{"formula": "MoNa₂O₆U", "sg": "#14", "xc": "r2SCAN+U", "μ_0M_s [T]": 0.18}
{"formula": "Br₁₈CCs₂Zr₇", "sg": "#148", "xc": "r2SCAN+rVV10", "μ_0M_s [T]": 0.029}
{"formula": "Cl₆LiPuRb₂", "sg": "#225", "xc": "r2SCAN+U", "μ_0M_s [T]": 0.20}
{"formula": "ordered Na₀.₅Li₀.₅CeS₂", "sg": "#74", "xc": "DFT (r2SCAN)", "μ_0M_s [T]": 0.12}
{"formula": "CrPt₅Sb", "sg": "#123", "xc": "DFT (r2SCAN)", "μ_0M_s [T]": 0.34, "spin polarization at EF [%]": 72}
{"formula": "NbTiVW", "sg": "#216", "xc": "DFT (r2SCAN)", "μ_0M_s [T]": 0.45, "spin polarization at EF [%]": -28}
{"formula": "Ir₂Ni₈Rh", "sg": "#12", "xc": "DFT (r2SCAN)", "μ_0M_s [T]": 0.78, "spin polarization at EF [%]": -60}
{"formula": "UCo4Sn", "sg": "F-43m", "xc": "DFT (r2SCAN)", "μ_0M_s [T]": 0.52, "spin polarization at EF [%]": -86}
{"formula": "Cl₆InLiNp", "sg": "#163", "xc": "r2SCAN+U", "μ_0M_s [T]": 0.13}
{"formula": "C₁₃H₁₀CuN₂O₄", "sg": "#4", "xc": "r2SCAN+rVV10", "μ_0M_s [T]": 0.041}
{"formula": "InNp₃Rb₄S₈", "sg": "#166", "xc": "r2SCAN+rVV10", "μ_0M_s [T]": 0.31, "spin polarization at EF [%]": 82}
{"formula": "Ba5Ga2Ge", "sg": "I4/mcm", "xc": "DFT (r2SCAN)", "μ_0M_s [T]": 0.063, "spin polarization at EF [%]": 65}
{"formula": "KLiPuCl6", "sg": "P-31c", "xc": "r2SCAN+U", "μ_0M_s [T]": 0.17}
{"formula": "Ba₃Fe₂O₉Ru", "sg": "#164", "xc": "r2SCAN+U", "μ_0M_s [T]": 0.12, "spin polarization at EF [%]": 100}
{"formula": "Cr(SO4)2Cl", "sg": "C2/m", "xc": "r2SCAN+U+rVV10", "μ_0M_s [T]": 0.048, "spin polarization at EF [%]": -28}
{"formula": "AuCuNiO₄", "sg": "#74", "xc": "r2SCAN+U", "μ_0M_s [T]": 0.29, "spin polarization at EF [%]": 60}
{"formula": "Bi₂LaLi₄", "sg": "#136", "xc": "DFT (r2SCAN)", "μ_0M_s [T]": 0.055, "spin polarization at EF [%]": -4}
{"formula": "La12ScIn3", "sg": "P4/mmm", "xc": "DFT (r2SCAN)", "μ_0M_s [T]": 0.008, "spin polarization at EF [%]": 4}
{"formula": "MnTa2(P2O7)3", "sg": "P21/c", "xc": "r2SCAN+U", "μ_0M_s [T]": 0.14}
{"formula": "Ba₄HfIr₃O₁₂", "sg": "#166", "xc": "DFT (r2SCAN)", "μ_0M_s [T]": 0.034, "spin polarization at EF [%]": -37}
{"formula": "Sc2ZrZn6", "sg": "P6/mmm", "xc": "DFT (r2SCAN)", "μ_0M_s [T]": 0.071, "spin polarization at EF [%]": -2}
{"formula": "Zr2Ti5Co2Ni", "sg": "P4/mbm", "xc": "DFT (r2SCAN)", "μ_0M_s [T]": 0.11, "spin polarization at EF [%]": 2}
{"formula": "BiBr₆Np", "sg": "#12", "xc": "r2SCAN+rVV10", "μ_0M_s [T]": 0.17}
{"formula": "Ba₁₂CaSr₆", "sg": "#148", "xc": "DFT (r2SCAN)", "μ_0M_s [T]": 0.005, "spin polarization at EF [%]": -22}
{"formula": "LaPt₂TiZn", "sg": "#119", "xc": "DFT (r2SCAN)", "μ_0M_s [T]": 0.061, "spin polarization at EF [%]": 21}
{"formula": "Ni12CuGa3", "sg": "P4/mmm", "xc": "DFT (r2SCAN)", "μ_0M_s [T]": 0.33, "spin polarization at EF [%]": -59}
{"formula": "Br₄CsPa", "sg": "#12", "xc": "r2SCAN+rVV10", "μ_0M_s [T]": 0.10}
{"formula": "PbNpBr6", "sg": "R-3", "xc": "r2SCAN+rVV10", "μ_0M_s [T]": 0.13}
{"formula": "Cs2Mg3MoF12", "sg": "C2/m", "xc": "r2SCAN+U", "μ_0M_s [T]": 0.082}
{"formula": "Au₄CuPd₇", "sg": "#2", "xc": "DFT (r2SCAN)", "μ_0M_s [T]": 0.039, "spin polarization at EF [%]": -30}
{"formula": "C₂LaMn", "sg": "#38", "xc": "DFT (r2SCAN)", "μ_0M_s [T]": 0.46, "spin polarization at EF [%]": 19}
{"formula": "Li2PbNpBr8", "sg": "P-1", "xc": "r2SCAN+U", "μ_0M_s [T]": 0.088}